Crystal; Space group; Case; Functional; Remark; Result
Hf2BTe; R-3m; neutral V_B defect, 28-atom cell; hybrid DFT (HSE06); -; density of electronic states g(E) within roughly 0.4 eV on either side of the Fermi level 0.298 states/eV per atom
Be4CdTe5(100); I-4m2; 4.1 Å film; DFT (PBEsol); -; ionization potential 4.89 eV
Mn4Rh8AlSi3; Pm-3m; -; DFT (PBEsol); -; mixing energy relative to MnRh2Al and MnRh2Si in the Fm-3m structure -20.82 meV/atom
MoPd3; I4/mmm; -; DFT (r2SCAN); -; "cell parameter a 3.851 angstrom; c-axis length 8.009 angstrom"
Hf3ZrS2Se6; Cm; neutral V_S defect (next to 2 Hf and 1 Zr), 36-atom cell, from the pure elements; rVV10; doubtful: it relaxed to a cell whose proportions differ from the given one's by over 8%; formation energy 3.62 eV
Y5P4S; -; film with its surfaces parallel to the (100) planes, about 9 Å thick ({310} on the underlying cubic axes), with La for the outermost Y; hybrid DFT (HSE06); -; calculated band-gap energy 0.00 eV
CuSnO2; P4mm; -; DFT-LDA; doubtful: it includes the strain energy of another functional's geometry; mixing energy relative to SnO and CuO in the P4/nmm structure 48.23 meV/atom
NbCo3Ni3Al; Amm2; neutral V_Co defect (site 2 of 2), 32-atom cell, from the pure elements; SOGGA; doubtful: it includes the strain energy of another functional's geometry; formation energy 1.79 eV